First-principles data

m-ZrO2(010) with TiN(001) top and bottom electrodes and 5.5 additional O atoms per nm², Zr atom (bonded to 7 O at 2.08 to 2.34 Å; 2.6 Å from the defect's centre; 2.9 Å into the monoclinic ZrO2(010) from the electrode's outer plane) at interstitial H (2.0 Å into the monoclinic ZrO2(010) from the electrode's outer plane) in a stack / r2SCAN ΔSCF (remark: atoms' shifts narrowly missed their lab check; one small model of the interface; a final state screened by an electron from the metal, up to 1 eV under the poorly screened one; the oxide's binding energies are probably too high) / Zr 3d core-level shift relative to the free ZrF4 molecule (solid BE from EF, molecular BE from E_vac): -9.11 eV